* single Zn atom on freestanding GaSe monolayer with one Se vacancy in the top Se layer: RPBE on r²SCAN+rVV10 geometries (remark: not checked against measurements; a lower state that displaces an atom of the sheet isn't counted) barrier to cross the sheet from its most stable binding site 0.97 eV